1. OH on defective single-layer MoS₂ (unsupported), with 1 in 16 S sites of the top S layer vacant, associative (non-dissociative) adsorption at 0.72 nm⁻²: ωB97M-V//r2SCAN+rVV10 (remark: not checked against measurements) adsorbate binding energy Eb (more negative = stronger binding) -4.25 eV
2. a-InGaZnO (In:Ga:Zn = 2:1:1), O atom (neighbours Ga at 1.89 Å (which has 4 O), Ga at 1.91 Å (4 O), In at 2.17 Å (5 O); 3.03 Å from the defect) at an O vacancy (charge +1; the missing O was bonded to 3 In; nearest metals In at 1.8 Å, In at 2.1 Å, In at 2.3 Å, In at 3.1 Å and Ga at 3.3 Å): HSE06 on r2SCAN geometries (remark: a learned potential made the glass; it may ionize in a larger cell; this form is never the stable one in HSE06) integrated s spin density within the atom's PAW sphere 0.011 electrons, l = 1 projected spin population in the atom's PAW augmentation sphere 0.046 electrons
3. neutral S atom interacting with a neutral Zr atom in vacuum, lowest electronic state found, interaction energy divided by the bare nuclear Coulomb repulsion: scalar-relativistic r2SCAN (remark: not checked against measurements; r2SCAN's free Zr atom has a configuration that isn't the lowest in CCSD(T)) screening function of the repulsive pair potential at 1.5 Å 0.00158, screening function of the repulsive pair potential at 1.6 Å 0.000673, screening function of the repulsive pair potential at 1.8 Å -0.000524, screening function of the repulsive pair potential at 2 Å -0.00115
4. gaseous SiMe3(O2CH), name: (formato)trimethylsilane: CCSD(T)//ωB97X-D3(BJ) (remark: not checked against measurements; the ion is at best metastable) adiabatic electron affinity EA_ad -0.87 eV, VDE (anion) 1.28 eV
5. gaseous SiEt3Cl, name: chlorotriethylsilane: binary-encounter-Bethe (BEB) theory on Hartree-Fock orbitals with an ωB97M-V threshold (remark: not checked against measurements) total electron-impact ionization cross section Q_ion(70 eV) 22.6 Å², total electron-impact ionization cross section Q_ion(100 eV) 21.9 Å², total electron-impact ionization cross section Q_ion(200 eV) 17.1 Å², total electron-impact ionization cross section Q_ion(500 eV) 9.89 Å², total electron-impact ionization cross section Q_ion(1000 eV) 5.95 Å²
6. short-circuited Pd(001)/PbTiO₃(001)/Pd(001) capacitor with a tetragonal P4mm film, 17 cation planes thick, ending in PbO, fcc Pd strained to fit the film, abrupt single-domain model: r2SCAN+rVV10 (remark: the same calculation in HSE06 missed its lab check) electron barrier Φe at the interface with negative bound polarization charge 1.46 eV, n-type SBH (polarization into the interface) 0.67 eV, hole Schottky barrier height with polarization pointing away from the interface 0.56 eV, φBp at the interface where P points from the film into the electrode 1.34 eV
7. MgO (magnesia), B(Mg), charge 0, spin 1/2, about C3v symmetry, nucleus: O with 1 B at 1.53 Å and 5 Mg at 2.09 to 2.38 Å, 1.53 Å from the atom with the most spin, mean of 3 alike: HSE smallest-magnitude principal value of the ¹⁷O hyperfine tensor -55.9 MHz, oxygen-17 hyperfine interaction tensor eigenvalue with the middle absolute value -56.3 MHz, ¹⁷O principal hyperfine coupling constant (largest in magnitude) -74.1 MHz, A_iso^core(¹⁷O) 2.78 MHz
8. bare TiN(100), ordered monolayer of the phosphonic acid C4H11O3P (R-PO(OH)2 → RPO3* + H2, R = butyl), 3.2 molecules per nm², 2 per cell: optB88-vdW on rev-vdW-DF2 geometries (remark: this kind of calculation missed its lab check; such changes were mostly too negative; noisy by about 0.05 eV) Φ_coated − Φ_uncoated 0.88 eV
9. Al₀.₆₇Sc₀.₃₃N, layered hexagonal, buckling suppressed by constraint, Lu dopant on 16.7% of cation sites, fully relaxed Al₂₄Sc₁₆Lu₈N₄₈ supercell, one special quasi-random structure: r2SCAN+rVV10 average Bader charge of Al 2.50 e, average Bader charge of Sc 1.88 e, average Bader charge of Lu 1.92 e, average Bader charge of N -2.20 e
10. dysprosium oxide [Ia-3], germanium substituting for dysprosium, substitutional 8a site bonded to 6 O, mean bond length at the site 2.28 Å, atoms exchanged with the pure elemental phases: HSE (remark: the guest's 4f shell is frozen; not checked against measurements) defect formation energy E^f for a mid-gap Fermi level 5.67 eV, equilibrium charge state for a mid-gap Fermi level 1 e, formation energy E_f of the defect with charge +1 for a Fermi level at the top of the valence band 2.93 eV, formation energy E_f of the defect with charge -1 for a Fermi level at the top of the valence band 10.50 eV
11. a (111) superlattice of rock-salt MgO and BeO, 3 and 1 cation planes in turn, stress-free, space group C2/m, pseudocubic axes a ≤ b ≤ c: GGA-PBEsol (remark: the same calculation in PBEsol on the r2SCAN+rVV10 structure missed its lab check; the rock-salt cell is probably only metastable) ion-clamped dielectric constant in the a direction 3.15, high-frequency dielectric constant along b 3.18, c-axis electronic dielectric constant 3.18
12. one Sr atom on freestanding single-layer h-BN with an isolated N monovacancy: rev-vdW-DF2 on r2SCAN+rVV10 geometries (remark: not checked against measurements) Ea for penetration of the sheet from above, from the landing site 6.16 eV, Eb(bottom→top) through the sheet, referenced to the landing site 6.16 eV